Calculated properties

Within DFT-PBE, Na₄MgTe₂Br₂ (space group I4/mmm, No. 139) is found to have a c33 of 27.82 GPa, a c44 of 12.41 GPa and a maximum phonon frequency at Γ (simulation cell) of 266.3 cm^-1. Within DFT-PBE, Al₄Ni₃Ag (space group R3̄m, No. 166) is found to have a c33 of 294.3 GPa, a c44 of 57.27 GPa, a maximum phonon frequency at Γ (simulation cell) of 392.4 cm^-1, an alloy formation enthalpy from the R3̄m parent compounds AlAg and AlNi of 58.59 meV/atom, a ν_H of 0.298 and a longitudinal sound speed in the polycrystalline material of 5.940 km s⁻¹. Within DFT-PBE, TaNbN (space group P4/nmm, No. 129) is found to have a c33 of 373.3 GPa and a c44 of 88.46 GPa. Within DFT-PBEsol, Hf3C2N (space group I4/mmm) is found to have a c33 of 585.2 GPa, a c44 of 187.4 GPa, a ν_H of 0.195, a longitudinal sound speed in the polycrystalline material of 6.385 km s⁻¹, a transverse elastic wave velocity in the polycrystal of 3.931 km s⁻¹ and a Θ_D (elastic) of 565.2 K. In₃PAsSb (space group P3m1, No. 156) was studied in DFT-PBEsol (remark: doubtful), where its c33 equals 99.70 GPa, its c44 equals 21.53 GPa, its ν_H equals 0.298 and its Vickers hardness H_V from an empirical formula equals 3.724 GPa. Within DFT-r2SCAN, Ba2TiRuO6 (space group P4/mmm) is found to have a c33 of 333.0 GPa and a c44 of 115.7 GPa. Sc₂InAl₃N₆ (space group P3m1, No. 156) was studied in DFT-PBE, where its c33 equals 237.2 GPa, its c44 equals 50.89 GPa, its maximum phonon frequency at Γ (simulation cell) equals 773.7 cm^-1 and its alloy formation enthalpy from the P3m1 parent compounds InAlN₂ and ScAlN₂ equals 12.74 meV/atom. Hf2TiC3 (space group I4/mmm) was studied in DFT-PBEsol, where its c33 equals 540.9 GPa, its c44 equals 166.8 GPa, its ν_H equals 0.203, its longitudinal sound speed in the polycrystalline material equals 6.844 km s⁻¹, its transverse elastic wave velocity in the polycrystal equals 4.180 km s⁻¹ and its Θ_D (elastic) equals 608.5 K. MoGeSi (space group I4mm, No. 107) was studied in DFT-PBEsol, where its c33 equals 432.7 GPa and its c44 equals 181.8 GPa. Within DFT-PBEsol, LiCaMg₂ (space group P4/mmm, No. 123) is found to have a c33 of 41.90 GPa, a c44 of 27.24 GPa, a ν_H of 0.215, a longitudinal sound speed in the polycrystalline material of 5.718 km s⁻¹, a transverse elastic wave velocity in the polycrystal of 3.446 km s⁻¹ and a Θ_D (elastic) of 387.0 K. Within DFT-PBE, NbMoN2 (space group P3m1) is found to have a c33 of 711.8 GPa and a c44 of 226.7 GPa. Within DFT-PBEsol, Nb₂VCN₂ (space group I4/mmm, No. 139) is found to have a c33 of 411.9 GPa, a c44 of 115.1 GPa, a ν_H of 0.249, a longitudinal sound speed in the polycrystalline material of 7.933 km s⁻¹, a transverse elastic wave velocity in the polycrystal of 4.584 km s⁻¹ and a Θ_D (elastic) of 700.7 K. Within DFT-PBEsol, LiInO₂ (space group R3̄m, No. 166) is found to have a c33 of 143.5 GPa, a c44 of 32.06 GPa, a ν_H of 0.300, a longitudinal sound speed in the polycrystalline material of 5.298 km s⁻¹, a transverse elastic wave velocity in the polycrystal of 2.831 km s⁻¹ and a Θ_D (elastic) of 424.8 K. Within PBE+D3(BJ), BiSbSeTe₂ (space group R3m, No. 160) is found to have a c33 of 48.49 GPa, a c44 of 31.91 GPa and a ν_H of 0.240. HfTi2N3 (space group I4/mmm) was studied in DFT-PBE, where its c33 equals 512.8 GPa, its c44 equals 138.9 GPa, its ν_H equals 0.235, its longitudinal sound speed in the polycrystalline material equals 7.627 km s⁻¹, its transverse elastic wave velocity in the polycrystal equals 4.489 km s⁻¹ and its Θ_D (elastic) equals 677.5 K. Li₄Ag₂PbBi (space group R3m, No. 160) was studied in DFT-PBEsol, where its c33 equals 100.1 GPa, its c44 equals 18.30 GPa, its ν_H equals 0.316, its longitudinal sound speed in the polycrystalline material equals 3.130 km s⁻¹, its transverse elastic wave velocity in the polycrystal equals 1.625 km s⁻¹ and its Θ_D (elastic) equals 204.4 K. Within DFT-PBE, ordered Na₀.₅Li₀.₅Ta₀.₅Nb₀.₅O₃ (space group R3, No. 146) is found to have a c33 of 205.0 GPa, a c44 of 43.00 GPa, a maximum phonon frequency at Γ (simulation cell) of 885.5 cm^-1, an alloy formation enthalpy from the R3 parent compounds Li₂TaNbO₆ and Na₂TaNbO₆ of 16.42 meV/atom, a ν_H of 0.272 and a longitudinal sound speed in the polycrystalline material of 5.524 km s⁻¹. CdAl₂HfO₆ (space group P3̄m1, No. 164) was studied in DFT-PBE, where its c33 equals 293.4 GPa and its c44 equals 75.12 GPa. Y₂ScAlO₆ (space group R3, No. 146) was studied in DFT-PBEsol, where its c33 equals 171.0 GPa, its c44 equals 88.77 GPa, its ν_H equals 0.268, its longitudinal sound speed in the polycrystalline material equals 7.279 km s⁻¹, its transverse elastic wave velocity in the polycrystal equals 4.100 km s⁻¹ and its Θ_D (elastic) equals 603.0 K. Within DFT-r2SCAN, ThAsTe (space group P4/nmm, No. 129) is found to have a c33 of 117.5 GPa, a c44 of 43.88 GPa, a ν_H of 0.286, a longitudinal sound speed in the polycrystalline material of 3.875 km s⁻¹, a transverse elastic wave velocity in the polycrystal of 2.121 km s⁻¹ and a Θ_D (elastic) of 232.8 K. LaSi₂NbO₈ (space group I4̄m2, No. 119) was studied in DFT-PBEsol, where its c33 equals 434.2 GPa, its c44 equals 54.87 GPa, its ν_H equals 0.337, its longitudinal sound speed in the polycrystalline material equals 7.518 km s⁻¹, its transverse elastic wave velocity in the polycrystal equals 3.725 km s⁻¹ and its Θ_D (elastic) equals 547.0 K. Within DFT-PBEsol, ScZnAlO4 (space group R3m) is found to have a c33 of 301.7 GPa and a c44 of 62.78 GPa. AgHf₂N₃ (space group R3̄m, No. 166) was studied in DFT-PBEsol, where its c33 equals 385.2 GPa, its c44 equals 17.74 GPa and its ν_H equals 0.375. CdZn₂SeTe₂ (space group P3m1, No. 156) was studied in DFT-PBEsol, where its c33 equals 94.47 GPa, its c44 equals 17.53 GPa, its ν_H equals 0.322, its longitudinal sound speed in the polycrystalline material equals 3.655 km s⁻¹, its transverse elastic wave velocity in the polycrystal equals 1.875 km s⁻¹ and its Θ_D (elastic) equals 206.3 K.